β-Ga2O3 in C2/m, F on O's site next to a vacancy of Ga, in its lowest form at each charge by DD-r2SCAN (remark: not checked against measurements) → Ω_rel at q = 0 -1.2 Å^3
monoclinic HfO2, C-H pair (C_O–H_i), ground-state configuration in each charge state by DD-r2SCAN (remark: not checked against measurements) → relaxation volume for q = +3, E_F at the VBM 3.6 Å^3, V_rel (q = +3, E_F = CBM) 7.4 Å^3, change in formation energy per unit tensile biaxial strain in the (001) plane for charge state +3 with the Fermi level at the valence band maximum -46 meV/%, dE^f/dε under [100] uniaxial tension, charge state +3, E_F = E_V 78 meV/%
CsCl-type RuAl, Nb on the Al site (Nb_Al) by r²SCAN (remark: not checked against measurements) → V_rel 5.3 Å^3, strain derivative of the formation energy under tensile biaxial strain in the (001) plane -79 meV/%, strain derivative of the defect formation energy under uniaxial tension along [100] -27 meV/%
4H-SiC, C-O pair (C_i–O_i), ground-state configuration in each charge state by r²SCAN (remark: not checked against measurements) → relaxation volume for q = +2, E_F at the VBM 18.4 Å^3, V_rel (q = +2, E_F = CBM) 19.1 Å^3, change in formation energy per unit tensile biaxial strain in the (001) plane for charge state +2 with the Fermi level at the valence band maximum -327 meV/%, dE_f/dε for uniaxial stress ∥ [100] (ε > 0 in tension, q = +2, E_F = E_VBM, min. over orientations) -172 meV/%, upper limit over orientations of the formation energy vs. tensile strain slope, uniaxial stress along [100], charge +2, Fermi energy at the valence band edge -50 meV/%
θ-CuAl2 in I4/mcm, vacancy of Al by GGA-PBEsol (remark: not checked against measurements) → V_rel -4.6 Å^3, strain derivative of the formation energy under tensile biaxial strain in the (001) plane 8 meV/%, strain derivative of the defect formation energy under uniaxial tension along [100] 3 meV/%
baddeleyite (ZrO2), Rh on the Zr site (Rh_Zr), ground-state configuration in each charge state by DD-r2SCAN (remark: not checked against measurements) → relaxation volume for q = -1, E_F at the VBM 0.6 Å^3, V_rel (q = -1, E_F = CBM) 0.3 Å^3, change in formation energy per unit tensile biaxial strain in the (001) plane for charge state -1 with the Fermi level at the valence band maximum 49 meV/%, dE^f/dε under [100] uniaxial tension, charge state -1, E_F = E_V -49 meV/%
cubic diamond (C), As-vacancy pair (As_C–V_C), most stable configuration on the diffusion path by HSE (remark: depends on the cell's size; a rival form or path lies close; the same calculation in r2SCAN missed its lab check) → relaxation volume for q = -1, E_F at the VBM 4.9 Å^3, V_rel (q = -1, E_F = CBM) 4.1 Å^3
zinc-blende Si0.5Ge0.5 in F-43m, interstitial H (H_i), ordered phase of the alloy, minimum-energy defect configuration at each q by r²SCAN (remark: not checked against measurements) → relaxation volume for q = +1, E_F at the VBM 10.9 Å^3, V_rel (q = +1, E_F = CBM) 8.1 Å^3, change in formation energy per unit tensile biaxial strain in the (001) plane for charge state +1 with the Fermi level at the valence band maximum -75 meV/%, dE_f/dε for uniaxial stress ∥ [110] (ε > 0 in tension, q = +1, E_F = E_VBM, min. over orientations) -52 meV/%, upper limit over orientations of the formation energy vs. tensile strain slope, uniaxial stress along [110], charge +1, Fermi energy at the valence band edge -20 meV/%
Ta2C in P-3m1, V_Ta–H complex, H adjacent to 3 Ta by r²SCAN (remark: rough, from a coarse k-mesh) → V_rel -1.6 Å^3
Cu, Ta-vacancy pair (Ta_Cu–V_Cu), most stable configuration on the diffusion path by r²SCAN (remark: a rival form or path lies close; the same calculation in PBEsol missed its lab check) → V_rel 2.6 Å^3
Rh, Ga-vacancy pair (Ga_Rh–V_Rh), most stable configuration on the diffusion path by RPBE (remark: the same calculation in PBEsol missed its lab check) → V_rel -4.2 Å^3
L12 Al3Sc in Pm-3m, Ga on Sc's site by RPBE (remark: not checked against measurements) → V_rel 2.5 Å^3, strain derivative of the formation energy under tensile biaxial strain in the (001) plane -20 meV/%, strain derivative of the defect formation energy under uniaxial tension along [100] -8 meV/%
HfZrO4 in Pc, W on Hf's site next to a vacancy of Zr, an ordered alloy, in its lowest form at each charge by r²SCAN (remark: not checked against measurements) → relaxation volume for q = -2, E_F at the VBM 5.6 Å^3, V_rel (q = -2, E_F = CBM) 1.4 Å^3, change in formation energy per unit tensile biaxial strain in the (001) plane for charge state -2 with the Fermi level at the valence band maximum -58 meV/%, dE^f/dε under [100] uniaxial tension, charge state -2, E_F = E_V -23 meV/%
β-Si3N4 in P6_3/m, Y on the Si site (Y_Si), ground-state configuration in each charge state by DD-r2SCAN (remark: not checked against measurements) → relaxation volume for q = -1, E_F at the VBM 17.3 Å^3, V_rel (q = -1, E_F = CBM) 15.1 Å^3, change in formation energy per unit tensile biaxial strain in the (001) plane for charge state -1 with the Fermi level at the valence band maximum -381 meV/%, dE_f/dε for uniaxial stress ∥ [100] (ε > 0 in tension, q = -1, E_F = E_VBM, min. over orientations) -180 meV/%, upper limit over orientations of the formation energy vs. tensile strain slope, uniaxial stress along [100], charge -1, Fermi energy at the valence band edge -57 meV/%
α-BeO, N-vacancy pair (N_O–V_O), most stable configuration on the diffusion path by HSE (remark: a rival form or path lies close; not checked against measurements) → relaxation volume for q = +1, E_F at the VBM 6.7 Å^3, V_rel (q = +1, E_F = CBM) 14.7 Å^3
OsAl in Pm-3m, antisite Al on the Os sublattice (Al_Os) by r²SCAN → relaxation volume in a 216-site supercell 2.8 Å^3, separation between the defect atom and its nearest Al neighbour 2.70 Å, QTAIM charge of the Al defect atom 1.03 e
V in Im-3m, N diffusing interstitially, at the highest-energy saddle point for 3D diffusion, N coordinated by 4 V by r²SCAN (remark: run without spin, though r2SCAN would give the crystal moments; rough, from a coarse k-mesh) → V_rel 7.1 Å^3
GaP, Ga-site vacancy (V_Ga), ground-state configuration in each charge state by HSE (remark: not checked against measurements) → relaxation volume for q = -2, E_F at the VBM -10.4 Å^3, V_rel (q = -2, E_F = CBM) -4.0 Å^3, change in formation energy per unit tensile biaxial strain in the (001) plane for charge state -2 with the Fermi level at the valence band maximum 65 meV/%, dE_f/dε for uniaxial stress ∥ [110] (ε > 0 in tension, q = -2, E_F = E_VBM, min. over orientations) 12 meV/%, upper limit over orientations of the formation energy vs. tensile strain slope, uniaxial stress along [110], charge -2, Fermi energy at the valence band edge 52 meV/%
corundum (Al2O3), C-C pair (C_Al–C_Al), ground-state configuration in each charge state by HSE (remark: not checked against measurements) → relaxation volume for q = +3, E_F at the VBM 5.3 Å^3, V_rel (q = +3, E_F = CBM) 29.9 Å^3
fluorite-type CoSi2 in Fm-3m, Au on the Co site (Au_Co) by RPBE (remark: not checked against measurements) → V_rel 12.5 Å^3, strain derivative of the formation energy under tensile biaxial strain in the (001) plane -100 meV/%, strain derivative of the defect formation energy under uniaxial tension along [100] -31 meV/%
Ni2Al3 in P-3m1, off-center N on Al's site, the 1a Al site by r²SCAN → relaxation volume in a 180-site supercell -1.1 Å^3, separation between the defect atom and its nearest Ni neighbour 1.84 Å, off-centre displacement of the N defect atom from its site 1.08 Å, QTAIM charge of the N defect atom -1.35 e
InGaZnO4 in P2/m, interstitial O next to interstitial O, with its cations ordered, in its lowest form at each charge by HSE (remark: the pair may not be bound; not checked against measurements) → relaxation volume for q = +2, E_F at the VBM 26.1 Å^3, V_rel (q = +2, E_F = CBM) 33.5 Å^3, change in formation energy per unit tensile biaxial strain in the (001) plane for charge state +2 with the Fermi level at the valence band maximum -138 meV/%, dE^f/dε under [100] uniaxial tension, charge state +2, E_F = E_V -20 meV/%
A-type La2O3, Y on the La site (Y_La), ground-state configuration in each charge state by r²SCAN (remark: not checked against measurements) → Ω_rel at q = 0 -7.2 Å^3, rate of change of formation energy with (001) in-plane biaxial tensile strain at charge 0 72 meV/%, dE_f/dε (uniaxial stress ∥ [100], tensile ε > 0, q = 0) 14 meV/%
wurtzite ZnO in P63mc, Cu on Zn's site, in its lowest form at each charge by HSE (remark: not checked against measurements) → relaxation volume for q = +1, E_F at the VBM 0.6 Å^3, V_rel (q = +1, E_F = CBM) 3.2 Å^3, change in formation energy per unit tensile biaxial strain in the (001) plane for charge state +1 with the Fermi level at the valence band maximum -42 meV/%, dE_f/dε for uniaxial stress ∥ [100] (ε > 0 in tension, q = +1, E_F = E_VBM, min. over orientations) -34 meV/%, upper limit over orientations of the formation energy vs. tensile strain slope, uniaxial stress along [100], charge +1, Fermi energy at the valence band edge 5 meV/%